First-principles data

ordered In0.5Ga0.25Al0.25P (R3m), neutral gallium antisite on the indium site (site 2 of 2), 32-atom cell / r²SCAN / mean outward displacement of first-shell atoms from the defect site: -0.129 Å / maximum host-atom displacement: 0.149 Å
(10-10)-oriented MgZn2-type Al2Hf surface, 4.5 Å film / r2SCAN+D3(BJ) / work function: 3.88 eV
NbTiGe2Si2 (C2) / GGA-PBEsol / density of states N(E) averaged over approximately EF ± 0.2 eV: 0.280 states/eV per atom
(0 0 1)-oriented Hg3O2Cl2 surface (P2_1/c), 12.8 Å film / PBE+D4 (remark: doubtful: the cells may differ in a second way, such as a distortion that only some of them made, so their differences needn't come from the stated change) / E_vac − E_CBM: 5.90 eV
BiAgKCsBr6 (F-43m) / PET-OMAD-S (machine-learned potential) / volume per atom: 34.7 Å3/atom
2H-stannic sulfide (P-3m1), neutral lithium at an interstitial site, 27-atom cell, S-rich / SevenNet-l3i5+D3(BJ) (machine-learned potential) / formation enthalpy: -2.15 eV
Al4ZnPd (I422) / PW91 / density of states N(E) averaged over approximately EF ± 0.4 eV: 0.349 states/eV per atom
LiAg3 (P63/mmc), Zn substituting for Li, under +3% of biaxial strain in the (0001) plane, 25% Zn / GGA-PBEsol (remark: doubtful) / density of states N(E) averaged over approximately EF ± 0.4 eV: 0.260 states/eV per atom
PbBiBa2O6 (C2/m) / r²SCAN / density of states N(E) averaged over approximately EF ± 0.4 eV: 0.090 states/eV per atom / energy of mixing ΔE_mix (reference states: BaBiO3 and BaPbO3, both in space group C2/m): -6.023 meV atom⁻¹
ordered Cs0.25Rb0.75AsO2 (Pm) / GGA-PBEsol / formation energy per atom: -1.51 eV per atom
CuAl (P-1), substitutional silver impurity at the copper site (site 1 of 3), 6.67% Ag / GGA-PBE / density of states N(E) averaged over approximately EF ± 0.4 eV: 0.196 states/eV per atom
half-Heusler NiScSb, neutral nickel antisite on the antimony site, 24-atom cell, from the pure elements / GGA-PBEsol / formation enthalpy: 3.79 eV
(11-20)-oriented θ-tantalum(III) nitride surface, 5.9 Å film / PW91 / work function: 4.41 eV; vs measured: TaN (phase not stated): work function 4.3 eV (film, approximate, gate metal)
rock-salt TiN (Fm-3m), (110) surface, 5.9 Å film / WC / density of states N(E) averaged over approximately EF ± 0.2 eV: 0.517 states/eV per atom
(1 0 0)-oriented PdIr2 surface (I4/mmm), 4.1 Å film / GGA-PBE / density of states N(E) averaged over approximately EF ± 0.2 eV: 1.854 states/eV per atom
zirconium silicon selenide (ZrSiSe) (P4/nmm), (1 0 0) face, 9.0 Å film / r²SCAN / work function: 4.57 eV
TlCu2Se2 (I4/mmm) / LAK / density of states N(E) averaged over approximately EF ± 0.4 eV: 0.489 states/eV per atom
Sr2LiGe3 (Pnnm) / DFT-LDA / density of states N(E) averaged over approximately EF ± 0.4 eV: 0.243 states/eV per atom
CuPt-ordered GaAlAs2 (R3m), (11-20) surface, 10.0 Å film / rSCAN (remark: doubtful: it includes the strain energy of another functional's geometry) / surface energy σ: 0.79 J m⁻²
(1 0 0)-oriented Ga2InP2Sb surface (I-4m2), 8.2 Å film / GGA-PBEsol / E_vac − E_CBM: 4.09 eV
(0 0 1)-oriented Rh3Te4 surface (C2/m), 11.9 Å film / SevenNet-0 (machine-learned potential) / surface energy σ: 0.78 J m⁻²
Ru (Fm-3m), (001) surface, 20.7 Å film / EAM (force field) / surface energy σ: 2.87 J m⁻²
(0001)-oriented dhcp aluminium surface (P6_3/mmc), 7.1 Å film / r²SCAN / density of states N(E) averaged over approximately EF ± 0.2 eV: 0.338 states/eV per atom
Cd3SSeTe (P3m1), Br substituting for S (site 2 of 2), 1 in 6 / GGA-PBE / ΔE_sub: 0.32 eV
Sc2In4O9 (Cm) / SevenNet-0 (machine-learned potential) / formation energy per atom: -2.17 eV per atom
W2Ag (Fmmm), (001) surface, 6.9 Å film / r²SCAN / calculated band-gap energy: 0.00 eV
(11-20)-oriented ordered Ga0.5Al0.5Sb surface (R3m), 4.4 Å film / MACE-MPA-0+D3(BJ) (machine-learned potential) / surface energy σ: 0.63 J m⁻²
orthorhombic Sb2Se3 (Pnma), sheet, 1 layer / optB88-vdW / calculated smallest direct gap: 0.920 eV; vs measured: bulk Sb2Se3 (orthorhombic, Pnma): smallest direct gap 1.17 eV (298 K)
(0 0 1)-oriented rock-salt sodium hydride surface, 12.0 Å film / GGA-PBEsol / E_vac − E_VBM: 4.15 eV
Bi2Sb4Te9, free-standing 2D crystal / LAK / E_vac − E_CBM: 4.14 eV
Si2GeC (P-4m2) / WC (remark: doubtful: it includes the strain energy of another functional's geometry) / energy of mixing ΔE_mix (reference states: SiGe and SiC, both in space group F-43m): 409.9 meV atom⁻¹
Ni3In2Sb2 (Cm), (010) surface, 8.1 Å film / GGA-PBE / work function: 4.39 eV